{"compound": "CoNi₄Pd₂Pt", "space_group": "P4mm", "method": "EAM (force field)", "bulk modulus B_0 [GPa]": 188}
{"compound": "InB5As2Sb4", "space_group": "P3m1", "method": "PET-MAD-S 1.6 (machine-learned potential)", "bulk modulus B_0 [GPa]": 93}
{"compound": "Be2Cr", "space_group": "Fd-3m", "system": "at 9 GPa", "method": "SevenNet-l3i5 (machine-learned potential)", "bulk modulus B_0 [GPa]": 265}
{"compound": "AlInSb₂", "space_group": "P4̄m2", "method": "LDA", "bulk modulus B_0 [GPa]": 53}
{"compound": "BaHg₂Se₇Si₂", "space_group": "Pc", "method": "PET-MAD-S 1.6 (machine-learned potential)", "bulk modulus B_0 [GPa]": 12}
{"compound": "bcc iron", "space_group": "Im3̄m", "system": "Fmmm symmetry prior to relaxation", "method": "MEAM (force field)", "bulk modulus B_0 [GPa]": 173, "measured": "bulk modulus 170 GPa (isothermal)"}
{"compound": "In2PAs", "space_group": "P-4m2", "method": "PBE", "bulk modulus B_0 [GPa]": 54}
{"compound": "CoPdTe₄", "space_group": "P2/m", "method": "PET-OMat-S (machine-learned potential)", "bulk modulus B_0 [GPa]": 45}
{"compound": "SrO", "space_group": "Fm-3m", "system": "on the lattice of BaO", "method": "PBE+D3", "bulk modulus B_0 [GPa]": 26, "measured": "unstrained SrO (rocksalt, Fm-3m): bulk modulus 88 GPa (adiabatic)"}
{"compound": "CdZnSSe", "space_group": "Pmm2", "method": "PBE", "bulk modulus B_0 [GPa]": 55}
{"compound": "GeSi", "space_group": "P6₃/mmc", "method": "PBE", "bulk modulus B_0 [GPa]": 72}
{"compound": "Al₃As₂Sb", "space_group": "P3m1", "method": "PBEsol", "bulk modulus B_0 [GPa]": 64}
{"compound": "Y2ScTaO7", "space_group": "Cmmm", "method": "MACE-MPA-0 (machine-learned potential)", "bulk modulus B_0 [GPa]": 152}
{"compound": "GeO₄V", "space_group": "Cmmm", "method": "SevenNet-l3i5 (machine-learned potential)", "bulk modulus B_0 [GPa]": 238}
{"compound": "B2NP", "space_group": "C2/m", "method": "PBE+D3(BJ)", "bulk modulus B_0 [GPa]": 96}
{"compound": "Mo2Ru2CAs3", "space_group": "P3m1", "method": "PET-MAD-S 1.6 (machine-learned potential)", "bulk modulus B_0 [GPa]": 167}